Calculated properties

We ran ωB97X-D3(BJ) on gaseous As(NEt2)2(OH)⁺ (doublet, cation of: bis(diethylamino)(hydroxy)arsine) and found that its shortest As-N distance (center to ligand) is 1.772 Å, its longest As-N distance (center to ligand) is 2.008 Å, its As-O distance is 1.767 Å, its N-As-N angle is 97 degrees, its smallest N-As-O angle is 89 degrees and its largest N-As-O angle is 100 degrees.